{"formula": "Hf on Si's site near the interface of orthorhombic Hf0.5Zr0.5O2(100) on amorphous SiO2", "case": "2.1 Å into the amorphous SiO2 from interface 2, at a site bonded to 4 O", "xc": "r²SCAN", "remark": "one site in one model; shallow levels aren't counted; includes a wider rearrangement of the stack; its depth differs with its charge", "stable charge with the Fermi level at the VBM of orthorhombic Hf0.5Zr0.5O2 [e]": 3, "stable charge with the Fermi level at the CBM of orthorhombic Hf0.5Zr0.5O2 [e]": 0.00}
{"formula": "O interstitial defect in the vicinity of the orthorhombic Hf0.5Zr0.5O2(100)/a-Al2O3 interface", "case": "0.6 Å into the orthorhombic Hf0.5Zr0.5O2 from interface 1, bonded to 1 Hf + 1 O + 1 Zr at charge 0, bonded to 2 Al + 1 Hf + 1 Zr at charge -2", "xc": "HISS", "remark": "one site in one model; shallow levels aren't counted; the defect moves or rebonds away from this site; its depth differs with its charge", "stable charge with the Fermi level at the VBM of orthorhombic Hf0.5Zr0.5O2 [e]": 0.00, "stable charge with the Fermi level at the CBM of orthorhombic Hf0.5Zr0.5O2 [e]": -2}